First-principles data

Crystal  Space group  Functional  Result
CrIn$_2$F$_6$  P-1, No. 2  r²SCAN+U shifted to the HSE06 gap  static index of refraction (electronic only) 1.69; optical dielectric constant 2.85; real part of the complex refractive index at 589 nm 1.75; Δn(λ → ∞) 0.122; double refraction for 589 nm light 0.168; direct optical absorption onset E$_{onset}$ at 1 μm⁻¹ 2.70 eV
MnCdLi$_2$F$_6$  R3, No. 146  r²SCAN+U shifted to the HSE06 gap  static index of refraction (electronic only) 1.50; optical dielectric constant 2.25; real part of the complex refractive index at 589 nm 1.51; Δn(λ → ∞) 0.011; double refraction for 589 nm light 0.012; V-number 70
PuNiCl$_6$  C2/m, No. 12  r²SCAN+U+rVV10 shifted to the HSE06 gap  static index of refraction (electronic only) 1.97; optical dielectric constant 3.87; real part of the complex refractive index at 589 nm 2.06; Δn(λ → ∞) 0.154; double refraction for 589 nm light 0.222; direct optical absorption onset E$_{onset}$ at 1 μm⁻¹ 2.54 eV
EuCm$_3$(PO$_4$)$_4$  Cm, No. 8  r²SCAN shifted to the HSE06 gap  static index of refraction (electronic only) 1.79; optical dielectric constant 3.20; real part of the complex refractive index at 589 nm 1.84; Δn(λ → ∞) 0.091; double refraction for 589 nm light 0.108; V-number 12
Ag$_2$GeTe$_2$S  Cmc2$_1$, No. 36  r²SCAN+rVV10 shifted to the HSE06 gap  static index of refraction (electronic only) 3.29; optical dielectric constant 10.8; real part of the complex refractive index at 589 nm 3.07; Δn(λ → ∞) 0.218; double refraction for 589 nm light 0.122; direct optical absorption onset E$_{onset}$ at 1 μm⁻¹ 1.01 eV
FeB$_4$O$_7$  P2$_1$/m, No. 11  r²SCAN+U shifted to the HSE06 gap  static index of refraction (electronic only) 1.75; optical dielectric constant 3.05; real part of the complex refractive index at 589 nm 1.76; Δn(λ → ∞) 0.031; double refraction for 589 nm light 0.032; V-number 81
Cs2(O2)Cl  C2/m  r²SCAN+rVV10 shifted to the HSE06 gap  static index of refraction (electronic only) 1.63; optical dielectric constant 2.67; real part of the complex refractive index at 589 nm 1.65; Δn(λ → ∞) 0.086; double refraction for 589 nm light 0.090; direct optical absorption onset E$_{onset}$ at 1 μm⁻¹ 2.71 eV
FrH$_2$Cl$_3$  C2/c, No. 15  r²SCAN+rVV10 shifted to the HSE06 gap  static index of refraction (electronic only) 1.68; optical dielectric constant 2.82; real part of the complex refractive index at 589 nm 1.70; Δn(λ → ∞) 0.143; double refraction for 589 nm light 0.152; V-number 49